Calculated properties

Compound & Space group & Case & Theory & Remark & Result \\
\hline
La2Mo4O15 & P21/c & -0.5% biaxial strain in the (001) plane & HSE06 & - & theoretical bandgap energy 4.68 eV \\
Cu2Ga2Sr3O5Se2 & I4/mmm & - & r2SCAN & - & V/N 15.0 Å³/atom \\
WSr3S6 & C2/m & - & PBEsol & - & median photon energy hν for optical transitions 1.312 eV \\
MoIn2SbO8 & Cmmm & - & PBEsol+DMFT & - & largest persistent d-electron local moment in the paramagnet 0.919 Bohr magnetons; max. instantaneous d moment 1.657 Bohr magnetons \\
PdBaP & P6_3/mmc & - & PBEsol & - & V/N 23.6 Å³/atom \\
W2Zr2N3 & C2/m & +1.6% uniaxial strain along [100] & PET-OMat-S (machine-learned potential) & - & energy difference ΔE with respect to the unstrained lattice 2.662 meV/atom; stress along the uniaxial loading direction (positive for tension) 4.283 GPa \\
ReLi2Br6 & P-31m & - & r2SCAN+rVV10 & not the ground state; doubtful & effective mass of electrons 2.29 m_0 \\
Ru2Ni3Co5 & Amm2 & - & SevenNet-0 (machine-learned potential) & - & GH 59.24 GPa; aggregate Young's modulus Y (VRH) 161.1 GPa; ν (Hill average) 0.359; polycrystalline longitudinal sound velocity 5.259 km s⁻¹; aggregate shear-wave velocity VS 2.464 km s⁻¹; Debye temperature (elastic) 366.4 K \\